First-principles data

## SiH2Cl2 adsorbed on Si/Ti-terminated Ti5Si3(0001)
rev-vdW-DF2 results
remark: the program warned about an electronic state; some starts fell apart, so it may be short-lived
minimum adsorbate–surface Cl–Ti distance: 2.47 Å
minimum adsorbate–surface Si–Ti distance: 2.52 Å
minimum adsorbate–surface H–Ti distance: 1.86 Å
largest Cl-Si bond length inside the adsorbate: 2.27 Å
adsorbate Si–H bond length: 1.64 Å

## NH₃-mediated Si–O bond hydrolysis in Si(OSiH₃)F₂–OSiH₃ (SiO₂ cluster model) in water, 3 further explicit waters, etchant at 1 mol/L, associative path
ωB97M-V/C-PCM//B3LYP-D4 results
remark: this method missed its lab check; the change with temperature is unreliable
log10 of the per-bond transition state theory rate in s⁻¹ at 80 °C in 1 M etchant: 3.6

## pair of neutral Ne and Bi atoms in vacuum, lowest electronic state found, relative to the separate atoms
scalar-relativistic MP2 results
remark: not checked against measurements; lacks spin-orbit coupling, which matters here
two-body interaction energy at 2.6 Å separation: 0.471 eV
two-body interaction energy at 2.8 Å separation: 0.253 eV
two-body interaction energy at 3 Å separation: 0.132 eV
two-body interaction energy at 3.25 Å separation: 0.055 eV
two-body interaction energy at 3.5 Å separation: 0.020 eV

## Bi₅Cu₄S₁₀ in C2/m, r2SCAN structure, axes b < c < a
PBEsol results
ρλ product (constant mean free path, from the direction-averaged conductivity): 62.6 ×10⁻¹⁶ Ω m²

## cluster of 4 Co atoms on the clean Ti termination of TiN(111), unreacted with the surface
r²SCAN+rVV10 results
remark: this method missed its lab check; the slab's magnetism may be an artefact; its magnetic state differs between methods
energy of the heaped or upright form less the flat-lying form: 1.62 eV

## 1,3-dimethylimidazol-2-ylidene adsorbed on 4H-SiC(0001), with one OH on each top Si atom, coverage 1.02 per nm², intact
ωB97M-V//r²SCAN+rVV10 results
remark: not checked against measurements; an idealized termination; at best metastable, as a reacted form is lower in r2SCAN+rVV10
binding energy to the surface (negative if bound): -0.71 eV

## m-hafnium oxide, As_O defect, threefold O site, charge -1, As relaxed off the site
r2SCAN results
As off-centering distance d_off: 0.89 Å

## amorphous phase of In-Ga-Zn-O with 10:1:1 cation stoichiometry, In atom (neighbours O at 2.05, 2.09 and 2.09 Å; H at 1.85 and 2.01 Å; nearest metal In at 3.36 Å; 1.66 Å from the defect) at an O vacancy holding two H (charge 0; as two H on metals; the missing O was bonded to 3 In; nearest metals In at 1.7 Å, In at 2.3 Å, In at 2.3 Å, In at 3.1 Å and In at 3.6 Å)
LAK on r²SCAN geometries results
remark: such values missed their lab check, which had only other elements; a learned potential made the glass; the sign means little, as η is near 1
indium-115 quadrupolar coupling C_Q: -122 MHz
quadrupolar asymmetry parameter η_Q: 0.88

## pair of neutral Sc and Sb atoms in vacuum, lowest electronic state found, relative to the separate atoms
scalar-relativistic MP2 results
remark: not checked against measurements
two-body interaction energy at 0.25 Å separation: 10967.7 eV
two-body interaction energy at 0.3 Å separation: 7134.3 eV
two-body interaction energy at 0.35 Å separation: 4810.3 eV
two-body interaction energy at 0.4 Å separation: 3377.3 eV
two-body interaction energy at 0.45 Å separation: 2453.5 eV
two-body interaction energy at 0.5 Å separation: 1835.0 eV

## pair of neutral As and Mo atoms in vacuum, lowest electronic state found, spin-unrestricted
scalar-relativistic Hartree-Fock results
remark: unlike r2SCAN's
net unpaired electron count at an internuclear distance of 0.35 Å: 3
net unpaired electron count at an internuclear distance of 0.4 Å: 3
net unpaired electron count at an internuclear distance of 1.2 Å: 3
net unpaired electron count at an internuclear distance of 1.3 Å: 5

## monoclinic P21/c HfO₂ with 12.5% cation-site Gd doping and 3.12% of O sites vacant for charge compensation, clamped to the polar phase's (111) plane at +2% biaxial strain, in its own lowest orientation, one quasi-random Hf28Gd4O62 cell
HSE06 on r²SCAN+rVV10 geometries results
remark: not checked against measurements; 4f levels left out
calculated VBM–CBM gap (counting any defect levels): 5.35 eV

## gaseous CClI3⁺, doublet, rearranged, cation of: chlorotriiodomethane
ωB97X-D3(BJ) results
minimum I atomic spin population (Hirshfeld): 0.00
highest Hirshfeld-partitioned spin population at a single I center: 0.49

## reaction AlH3(N(CH3)3)* → AlH2(N(CH3)3)* + H* on Al-terminated RuAl(100) precovered with 14.9 Al per nm², 1.07 nm² cell
r²SCAN+rVV10//rev-vdW-DF2 results
remark: the same calculation in rev-vdW-DF2 missed its lab check on clean surfaces' barriers; the layer is metastable; the top lies below the separated reactants or products
saddle-point energy with respect to the gaseous reactant: -1.28 eV
ΔE_TS relative to the clean surface (gas-phase reference for both): 0.04 eV

## loss of Br⁻ from TiBr₄ on gas-phase electron attachment to leave neutral TiBr₃
ωB97M-V//ωB97X-D3(BJ) results
remark: not checked against measurements; unsure, as CCSD(T) disagrees
thermochemical onset at 0 K: -0.39 eV

## bare non-crystalline InGaZnO₄, surface Zn atom (bonded to 3 O, and to N of the adsorbate; 1.5 Å below the adsorbate-free surface's top heavy atom) beside intact adsorbed SiH3(NMe2), coverage 0.86 per nm²
r²SCAN on r²SCAN+rVV10 geometries results
remark: one small patch, and a learned potential made the glass; at best metastable, as a reacted form is lower
Bader charge on Zn in the ground state: 1.25 e
Zn Bader charge (core-hole state, incl. hole charge): 1.83 e

## gas-phase reaction WCl4 + NH3 → WCl3(NH2) + HCl
transition-state theory on r²SCAN-D4//PBE0-D3(BJ) results
remark: not checked against measurements; the saddle lies below the separated products; the barrier from the reactants' complex may be much higher
log10 k_eff (s⁻¹) per molecule at 100 Pa co-reactant pressure and 200 °C: -1.9
log10 k_eff (s⁻¹) per molecule at 100 Pa co-reactant pressure and 300 °C: -0.9
log10 k_eff (s⁻¹) per molecule at 100 Pa co-reactant pressure and 400 °C: -0.2

## an O vacancy near the interface of amorphous HfO2 on amorphous InGaZnO4, 6.3 Å into the amorphous InGaZnO4 from interface 1, total charge +2, reaction: H in the O vacancy + H on a nearby anion → the vacancy + H2
r2SCAN results
remark: one path at one site in one model; the end was held apart, and is no minimum; the H2 is bound to the site; a doubtful saddle; no saddle lies above both ends; only H's modes are counted; not checked against measurements
ZPE correction to the forward barrier (H): -0.102 eV
zero-point correction to the forward migration or reaction barrier for ²H: -0.072 eV
ΔE_ZPE,rev (H): 0.000 eV
zero-point shift of the backward barrier, ²H: 0.000 eV
zero-point energy correction to the reaction energy, with hydrogen: -0.102 eV
zero-point energy correction to the reaction energy, with deuterium: -0.072 eV

## cyclo[C(CC)CHCHCHCHCH](ads) + O(ads) → cyclo[C(CC)CCHCHCHCH](ads) + OH(ads) on Ru(101̄5)
r²SCAN+rVV10//rev-vdW-DF2 results
remark: the same calculation in rev-vdW-DF2 missed its lab check
reaction barrier referenced to the separately adsorbed reactants: 1.70 eV

## HCHO(ads) → HCO(ads) + H(ads) on the Ir(211) surface
RPBE//rev-vdW-DF2 results
intrinsic activation energy of the surface step, from the adsorbed reactant: 0.20 eV
saddle-point energy with respect to the gaseous reactant: -1.00 eV

## pair of neutral Mg and Ta atoms in vacuum, lowest electronic state found, spin-unrestricted
scalar-relativistic Hartree-Fock results
remark: unlike r2SCAN's
net unpaired electron count at an internuclear distance of 1 Å: 5
net unpaired electron count at an internuclear distance of 1.4 Å: 5
net unpaired electron count at an internuclear distance of 1.5 Å: 5
net unpaired electron count at an internuclear distance of 1.6 Å: 5
net unpaired electron count at an internuclear distance of 2.4 Å: 3

## pair of neutral Te and Cs atoms in vacuum, lowest electronic state found, classical scattering by the repulsive part of the potential, by centre-of-mass energy
scalar-relativistic LDA results
remark: not checked against measurements
transport cross section at 100 eV: 6.39 Å²
transport cross section at 300 eV: 3.95 Å²
transport cross section at 1000 eV: 2.17 Å²
transport cross section at 3000 eV: 1.14 Å²

## non-crystalline In₂O₃, 11 O atoms (those within 4 Å of the defect) at an O vacancy (charge 0; the missing O was bonded to 4 In; nearest metals In at 1.8 Å, In at 2.0 Å, In at 2.6 Å, In at 3.0 Å and In at 3.7 Å)
r2SCAN results
remark: not checked against measurements; a learned potential made the glass; it may ionize in a larger cell
average initial-state O 1s core-level binding energy shift relative to the same atoms in the defect-free structure: 0.05 eV

## alpha-quartz silica in P3₂21, Asᵢ defect
HSE06 results
shortest As–O separation, defect charge +3: 1.69 Å
shortest As–O separation, defect charge +2: 2.10 Å
shortest As–O separation, defect charge +1: 2.01 Å
shortest As–O separation, defect charge 0: 1.82 Å
shortest As–O separation, defect charge -1: 1.92 Å
shortest As–Si separation, defect charge -2: 2.30 Å

## epsilon1-copper germanide in Pmmn, with the a axis shorter than b
PBEsol + Boltzmann transport results
remark: the same calculation in r2SCAN missed its lab check
electrical resistivity due to phonon scattering at 295 K, current along a: 6.04 micro-ohm cm
electron-phonon resistivity at 295 K along [010]: 7.30 micro-ohm cm
phonon-limited electrical resistivity along c at 295 K: 9.27 micro-ohm cm
direction-averaged phonon-limited resistivity at 295 K: 7.31 micro-ohm cm

## reactant complex of the gas-phase reaction Ru(C2H5)Cp(CO)2 + SiF(OSiH3)3 → RuCpF(CO)2 + Si(OSiH3)3(CH2CH3), singlet; second reactant: a molecular model of a fluoride; surface modeled: silica
PBE0-D3(BJ)//ωB97X-D3(BJ) results
remark: not checked against measurements
298 K enthalpy referenced to the isolated reactants: -24.8 kJ mol⁻¹

## single K atom on free-standing monolayer 1H-MoS₂ with one S of the top layer substituted by O
HSE06+rVV10 on r²SCAN+rVV10 geometries results
remark: not checked against measurements
out-of-plane diffusion barrier across the sheet from the top side, from the landing site: 9.70 eV
through-layer migration barrier for an atom landing on the lower face, relative to its landing site: 9.26 eV

## loss of F⁻ from WF₄Cl₂ on gas-phase electron attachment to leave neutral WF₃Cl₂
r²SCAN-D4//ωB97X-D3(BJ) results
remark: not checked against measurements
thermochemical onset at 0 K: 1.47 eV

## Ta(NtBu)(NEt2)3 adsorbed on hydroxylated α-Al2O3(0001), with 15.3 bridging OH per nm², coverage 0.73 per nm², intact
RPBE-D3//r²SCAN+rVV10 results
remark: not checked against measurements
binding energy to the surface (negative if bound): -1.32 eV

## CH₂CHCHCH₂ adsorbate on the silicon-terminated (112) face of tetragonal-phase MoSi₂
r²SCAN+rVV10//rev-vdW-DF2 results
remark: the same calculation in rev-vdW-DF2 missed its lab check on binding energies
ΔG of adsorption at 200 °C and a pressure of 10 Pa, harmonic adsorbate model: -1.07 eV
ΔG of adsorption at 300 °C and a pressure of 10 Pa, harmonic adsorbate model: -0.78 eV
ΔG of adsorption at 400 °C and a pressure of 10 Pa, harmonic adsorbate model: -0.50 eV

## β-Si₃N₄(0001) (NH₂: 6.0/nm², NH: 6.0/nm²), reaction N-H* + SiH2(NEt2)2 → N-SiH(NEt2)2* + H2 (first ligand exchange), 1.50 nm² cell
transition-state theory on r²SCAN+rVV10 results
remark: this method missed its lab check on barriers
log10(k/s⁻¹) from the adsorbed state at 100 °C: -5.5
log10(k/s⁻¹) from the adsorbed state at 200 °C: -1.8
log10(k/s⁻¹) from the adsorbed state at 300 °C: 0.6
log10(k/s⁻¹) from the adsorbed state at 400 °C: 2.3

## the reaction HCHO* → CH2* + O* on Ru/Si-terminated CsCl-type RuSi(110)
rev-vdW-DF2 results
C-O separation at the saddle point for the dissociating bond: 2.06 Å
magnitude of the imaginary vibrational wavenumber at the saddle point, slab kept rigid: 353 cm⁻¹
net charge on the adsorbate at the saddle point (Bader partitioning): -1.30 e
ZPE difference between transition state and initial state: -0.07 eV

## Ta2N in P-31m, W migration by the vacancy mechanism, on Ta's site, paired with a vacancy of Ta
r2SCAN results
remark: this method missed its lab check
diffusion activation energy at constant vacancy concentration: 3.48 eV